We ran DFT (PBEsol) on BaMgAs₂ (P6̄m2) and found that its lowest optical phonon at the zone centre (negative if imaginary) is -36.81 cm⁻¹.
We ran SCAN0 on AgAl₂S₃I (Cm) and found that its computed smallest direct gap is 3.956 eV.
We ran vdW-DF3-opt1 on NbNiCuAl (P6₃mc) and found that its density of states within about 0.2 eV of the Fermi level is 0.527 states/eV per atom.
When H₂InF₅ (P1) is calculated with rVV10, the volume is 12.1 Å³ per atom.